HSE06 gives ScGaAl2N4 (Cmmm) (under uniaxial strain of +2.4% in the [100] direction, other dimensions fixed) a computed bandgap of 3.30 eV.
r2SCAN predicts that Ge3C (R-3m) (under biaxial strain of +0.8% in the (0001) plane) has a near-Fermi-level density of states (DOS, window half-width ≈ 0.2 eV) of 0.048 states/eV per atom, an E_strained − E_unstrained of 1.480 meV per atom and a direction-averaged in-plane stress σip (positive for tension) of 1.724 GPa.
PBEsol predicts that Cs2SrCaI2Br4 (I4/mmm) has a ΔEf of -2.02 eV per atom.
r2SCAN predicts that In2Ga2AlN5 (R3m) has a lowest zone-center optical phonon frequency (negative if imaginary) of 59.42 cm-1.
r2SCAN+D3(BJ) predicts that Hf2TiSe3Te3 (P3m1) has a V/N of 26.9 Å³ per atom.
r2SCAN predicts that ordered Sr0.5Ca0.5Sb2 (P-1) (biaxially strained by +1% in the (001) plane, cell otherwise fixed) has a mean nearest-neighbour distance of 3.062 Å, a minimum distance from Ca to its nearest neighbors of 3.340 Å and a maximum distance from Ca to its first-shell neighbors of 4.229 Å.
PBEsol gives Pt6SiGe3 (C2/m) a near-Fermi-level density of states (DOS, window half-width ≈ 0.4 eV) of 0.356 states/eV per atom, a VRH shear modulus G of 57.92 GPa, a VRH Young's modulus of 158.4 GPa, a maximum zone-centre phonon frequency ω_max of the modelled cell of 269.9 cm-1, a Pt3Ge2–Pt3Si2 mixing energy (Cmcm endmembers as reference) of 7.041 meV per atom and a Poisson's ratio νH in the Hill approximation of 0.368.
GW (G0W0 from HSE06) predicts that AlB3N4 (P-4m2) ([110] axis strained uniaxially by -1.5%) has a computed bandgap of 4.98 eV.
PBEsol gives ordered Mg0.5Cd0.5O (R-3m) a ΔEf of -1.87 eV per atom.
WC predicts that KSnS3 (P-1) has an average electron effective mass of 0.59 m_0.
PET-MAD-S 1.6 (machine-learned potential) gives NaCdAs (F-43m) a VRH shear modulus G of 26.35 GPa, a VRH Young's modulus of 65.96 GPa, a C11 of 81.24 GPa, a C12 of 25.81 GPa, a C44 of 25.47 GPa and a Poisson's ratio νH in the Hill approximation of 0.252.
PBEsol predicts that Ag2FeVS4 (Amm2) (remark: not the ground state) has a net magnetization of 0.11 μ_B/atom.
PBEsol+D3 gives barium hexafluorostannate (BaSnF6) (R-3m) ([11-20] axis strained uniaxially by -2%) a V/N of 14.9 Å³ per atom.
SevenNet-l3i5 (machine-learned potential) predicts that InLuZn (P-62m) (on the lattice of MgLuZn) (remark: without LO-TO splitting) has an ω_max(Γ) of 160 cm-1.
LDA (VWN) predicts that Y2HfN3 (P-3m1) has a near-Fermi-level density of states (DOS, window half-width ≈ 0.2 eV) of 0.188 states/eV per atom.
r2SCAN gives Mg5ZnO6 (P4/mmm) (at 4.5 GPa) a ΔV/V0 of -2.425 %.